Calculated properties

compound & system & method & remark & core-level Zr 3d5/2 binding-energy shift (relative to the substrate's own line) [eV] & initial-state part of the Zr 3d5/2 shift (relative to the substrate's own line) [eV] & final-state (screening) part of the Zr 3d5/2 shift (relative to the substrate's own line) [eV] \\
\hline
($\bar{1}$11)-oriented monoclinic ZrO$_2$ after surface hydroxylation (4.5 × 10¹⁴ OH/cm² in bridging sites) & Zr atom (in C4H11N2Zr; bonded to 2 N and C, and to 2 O of the surface) of the adsorbed product of the step O-Zr(NMe2)3* → O-Zr(NMe2)(NMeCH2)* + HNMe2 (earlier: Zr(NMe2)4 binds at O-H and loses NMe2 as HNMe2), at a coverage of 0.75/nm² & r²SCAN ΔSCF on r²SCAN+rVV10 geometries & its lab check passed, but had no case like this; the product may have lower forms; less sure for a transition metal in a compound & -1.10 & -1.09 & -0.01 \\